Computed values

- near-interface P vacancy in a pseudomorphic In0.5Ga0.5P/GaAs(001) heterostructure, in the In0.5Ga0.5P, 0.7 Å away from interface 1, site bonded to 3 gallium and 1 indium atoms: HSE06 (remark: one site in one model; not converged with the cell's size; this method missed its lab check) vertical charge transition level above the GaAs VBM (charge 0 → -1) 0.98 eV, structural relaxation energy after vertical charging, q = 0 to q = -1 0.28 eV, vertical charge transition level above the GaAs VBM (charge -1 → 0) 0.45 eV, structural relaxation energy after vertical charging, q = -1 to q = 0 0.25 eV, ΔQ (0/-1) 3.2 amu^½ Å
- monoclinic ZrO2 (-111) surface without adsorbates, etch step Br2(g) → Br (on 1 O) + Br (on 1 Zr) (Br2 breaking its Br-Br bond), cell area 1.33 nm²: rev-vdW-DF2//r2SCAN+rVV10 (remark: not checked against measurements; a lower path may exist) activation energy from the adsorbed state 0.39 eV, TS energy relative to isolated reactants -0.43 eV, E_a,rev 0.06 eV
- gallium(III) arsenide (GaAs), H–vacancy complex (H_i–V_As), net spin moment: 1 μB for charge +1, 0 μB for charge 0: r²SCAN (remark: one charge is never the lowest (negative U); one vibration describes it poorly; such values missed their lab check) effective phonon energy ħΩ in charge state +1, along the +1/0 configuration coordinate 9 meV, Huang–Rhys factor S for relaxation in charge state 0 from the geometry of charge state +1 48, effective phonon energy ħΩ in charge state 0, along the +1/0 configuration coordinate 14 meV, spectral width of the emission at T = 0 K (e⁻ capture, initial q = +1) 0.11 eV
- Ni(111) (clean surface), ordered monolayer of the alcohol C10H5F17O (R-OH → RO* + ½ H2, R = 1H,1H,2H,2H-perfluorodecyl), coverage 2.75 molecules nm⁻², 1 per surface cell: optB88-vdW on rev-vdW-DF2 geometries (remark: this kind of calculation missed its lab check; such changes were mostly too negative; noisy by about 0.05 eV) change in work function after coating (Δφ) -0.15 eV
- ordered In0.5Ga0.5As, PKA on the As sublattice, CuAu-ordered zinc blende lattice, site with 2 Ga and 2 In neighbours, 144-atom simulation cell at 0 K, 10.9 eV recoil launched about 3° from [1-1-1] and 66° from the nearest bond direction, its line passing 2.3 Å from the As atom 3.7 Å in front, single trajectory: r2SCAN molecular dynamics PKA kinetic energy at t = 7.28 fs 10.38 eV, PKA kinetic energy at t = 9.45 fs 10.12 eV, PKA kinetic energy at t = 13.89 fs 9.55 eV, PKA kinetic energy at t = 18.46 fs 9.04 eV, PKA kinetic energy at t = 27.96 fs 8.23 eV, PKA kinetic energy at t = 40.54 fs 6.89 eV
- AlAs (space group F-43m) doped with 3.4×10²⁰ cm⁻³ Ge occupying 1.56% of the Al sublattice, neutral dopants on a regular lattice, r2SCAN cell of the dopant-free crystal, SOC off: TASK on r2SCAN geometries (remark: not checked against measurements) magnetic moment per dopant atom 0.96 Bohr magnetons, local magnetic moment of Ge 0.20 Bohr magnetons, moment carried by the atoms neighbouring germanium 0.26 Bohr magnetons
- otherwise H-covered Ge(110), reaction AlCl3(g) → AlCl2* + Cl* (dissociative adsorption) at two bonded surface atoms (bare Ge and bare Ge), 1.36 nm² cell: HSE06-D3(BJ)//r2SCAN+rVV10 with a ωB97M-V cluster correction (remark: r2SCAN+rVV10 missed its lab check on barriers) activation energy from the adsorbed state 0.22 eV, E_TS relative to separated reactants -1.50 eV, E_a,rev 0.00 eV
- monoclinic gallium(III) oxide, Zn–S complex (Zn_Ga–S_O), charge 0, spin 1/2, on the Ga site with 4 O at a mean 1.84 Å and the O site with 3 Ga at a mean 1.91 Å, about Cs symmetry, nucleus: Ga with 4 O at 1.83 to 1.88 Å, 3.21 Å from the atom with the most spin, mean of 2 alike: PBEsol on HSE06 geometries (remark: this charge is never the stable one; the isotropic part lacks core polarization) isotropic hf interaction constant a of ⁶⁹Ga -11.8 MHz, axial hyperfine coupling constant b of ⁶⁹Ga (with A∥ = a + 2b) 0.29 MHz
- extra Ge atom in porous organosilicate dielectric (SiCOH) with 2 CH3 : 3 Si, charge state 0, averaged over the lowest-energy site in each cell: r2SCAN+rVV10 on r2SCAN geometries (remark: not checked against measurements; the glass is a bond-switching model) solution energy referenced to bulk Ge 1.77 eV, formation energy with μ_Ge set to the energy of an isolated Ge atom -2.29 eV
- a-In–Ga–Zn–O with cation ratio In:Ga:Zn = 1:4:1, O atom (bonded to 3 Ga at 1.85 to 2.08 Å), melt-quench model no. 6, without defects: r2SCAN with semicore states (remark: such values missed their lab check; a learned potential made the glass) electric quadrupole coupling constant C_Q of the O-17 nucleus 5.39 MHz
- amorphous Al2O3 film on amorphous In3GaZn2O8, In atom (bonded to 5 O at 2.06 to 2.31 Å and 1 F at 2.27 Å; bonded to the added F; 6.6 Å into the amorphous In3GaZn2O8 from the other interface) at an O vacancy with added 2 F (charge 0; 6.6 Å into the amorphous In3GaZn2O8 from the interface) in a stack: HSE06 ΔSCF (remark: atoms' shifts narrowly missed their lab check; one small model of the interface; includes a wider rearrangement of the stack) In 3d binding energy shift with respect to the same atom without the defect 0.42 eV
- amorphous SiO2 with 4.1 OH per nm², band of the Si-O stretch of OH bonded to Hf and Si (one mode per cell) at the reacting site after the step O-H* + HfCl4 → O-HfCl3* + HCl, 1.5 nm² cell: PBEsol (remark: not checked against measurements; one small patch, and a learned potential made the glass; the product may have lower forms; rough, from few k-points) infrared intensity per cell, sum of the two in-plane polarizations 150 km/mol
- Mn_6 on clean InP(110), most stable configuration found, no reaction with the surface: r2SCAN+rVV10 (remark: this method missed its lab check; a larger cell may hold a lower, longer shape; rests on an intact structure that is metastable against reacting with the surface; the flat form isn't level) per-atom atomization energy of the supported cluster, to free atoms and the bare surface 2.72 eV
- monoclinic HfO2 [P21/c], In on Hf's site next to interstitial H, net spin 1 μB at charge -1 and 0 μB at charge -2, in a metastable form at charge -1: DD-r2SCAN + one-dimensional multiphonon theory with HSE06 coupling (remark: one charge is never the lowest (negative U); the pair isn't bound at some charges; the host also self-traps holes; other routes probably dominate; depends on where the coupling is taken; such values missed their lab check badly, and real capture can be far faster) hole capture cross section by direct multiphonon emission at 300 K for the defect in charge state -2 9.8e-19 cm²
- CuCl2(001), reaction Cu* + 2 Cl* + SMe2(g) → Cu vacancy + CuCl2(SMe2)(g) at a top Cu atom (originally bonded to 4 Cl), 1.67 nm² cell: r2SCAN+rVV10 (remark: not checked against measurements; a lower magnetic state may exist) overall energy of reaction per atom etched 2.15 eV
- shorted FeCAP made of (001)-oriented Pca21 HfO2 and W(110) electrodes, 8 cation planes thick, bcc W strained to fit the film, abrupt single-domain model, polarization counted from cubic fluorite, with 1/2 O added and 1/2 H added for each outermost cation at its top interface, polarized toward the top interface: PBEsol on r2SCAN+rVV10 geometries (remark: not checked against measurements) change in the top electron barrier on going from the stoichiometric to the off-stoichiometric interface -0.25 eV